First-principles data

DFT-r2SCAN run on NaAg2BiBr6 (R3, No. 146) finished: static relative permittivity = 11.8
DFT-r2SCAN run on Ag2PbSnCl6 (R3, No. 146) finished: static relative permittivity = 19.1
DFT-r2SCAN run on GaVO4 (F-43m, No. 216) finished: static relative permittivity = 4.7
DFT-PBEsol run on SrAlSiN3 (P21, No. 4) finished: static relative permittivity = 12.8
DFT-r2SCAN run on Mg3ScGaO6 (R3m) finished: static relative permittivity = 11.1
DFT-PBEsol run on KAgSiF6 (P312), on the lattice of RbAgSiF6 finished: static relative permittivity = 7.7
DFT-PBEsol run on MgAl2SeSTe2 (P1) finished: static relative permittivity = 9.1
DFT-r2SCAN run on RbPCl3F (P1, No. 1) finished: static relative permittivity = 20.1
DFT-PBEsol run on Ca2LaNbO6 (R3), -1% biaxial strain in the (0001) plane finished: static relative permittivity = 21.1 [measured: unstrained Ca2LaNbO6 (P21/c): static permittivity 20.6 (ceramic, at 9.4 GHz)]
DFT-PBEsol run on MgCdZn3S5 (R3m, No. 160), +2% uniaxial strain along [1-100] finished: static relative permittivity = 8.9
DFT-PBEsol run on PbCd2S3 (Imm2, No. 44), +4.5% uniaxial strain along [001], other dimensions held finished: static relative permittivity = 11.4
DFT-PBEsol run on SrCaSF2 (I4mm, No. 107), 1 + 1 superlattice finished: static relative permittivity = 15.7
DFT-r2SCAN run on Mg5S3Se2 (Cm, No. 8), +2.4% biaxial strain in the (001) plane, other dimensions held finished: static relative permittivity = 6.8
DFT-r2SCAN run on Cu4Zn2Si2Se5S3 (P1, No. 1), +2.25% shear strain between [001] and [100] (remark: doubtful) finished: static relative permittivity = 9.6
DFT-PBEsol run on Sr2Sn3O8 (C2/m, No. 12) finished: static relative permittivity = 9.5
DFT-PBEsol run on LiGaO2 (I-42d) finished: static relative permittivity = 7.0 [measured: LiGaO2 (Pna21): static permittivity 8.5 (for longitudinal-wave transducer element)]
DFT-r2SCAN run on Cu2GaBTe4 (I-4, No. 82) (remark: doubtful) finished: static relative permittivity = 12.6
r2SCAN+D3(BJ) run on Zn4O3S (I-42m, No. 121) finished: static relative permittivity = 9.5
DFT-PBEsol run on pyrite-type PtN2, +1.5% uniaxial strain along [001] finished: static relative permittivity = 20.4
DFT-PBEsol run on BaPdO3 (P63mc, No. 186), -2.4% uniaxial strain along [11-20] finished: static relative permittivity = 14.7
DFT-r2SCAN run on YO2 (C2/m) finished: static relative permittivity = 11.6
PBEsol+D4 run on AgBiF4 (P4/mmm, No. 123) finished: static relative permittivity = 27.9
DFT-PBEsol run on Al4As3Sb (P3m1, No. 156) (remark: doubtful) finished: static relative permittivity = 12.2
DFT-r2SCAN run on ScAgSe2 (R3m, No. 160), +3% uniaxial strain along [0001] finished: static relative permittivity = 17.9
DFT-PBEsol run on BaHN (Cmcm) finished: static relative permittivity = 18.7
DFT-PBEsol run on SiS2 (P3221, No. 154), at 4.5 GPa finished: static relative permittivity = 10.1
DFT-PBEsol run on ZnGa2O4 spinel, -1.5% uniaxial strain along [111] finished: static relative permittivity = 11.0 [measured: ZnGa2O4 (spinel, Fd-3m): static permittivity 9.8 (at 9 GHz, depends on ceramic density)]
DFT-r2SCAN run on Cs2ScInBr6 (R-3) finished: static relative permittivity = 13.2
DFT-PBEsol run on BeLi2SiTe4 (I-4, No. 82) finished: static relative permittivity = 9.0
r2SCAN+D3(BJ) run on HfGeO4 (I41/amd, No. 141) finished: static relative permittivity = 13.4
DFT-PBEsol run on beta-Y2Si2O7 finished: static relative permittivity = 9.2
DFT-r2SCAN run on MgZnGeS4 (I-4, No. 82), on the lattice of CdZnGeS4 finished: static relative permittivity = 8.0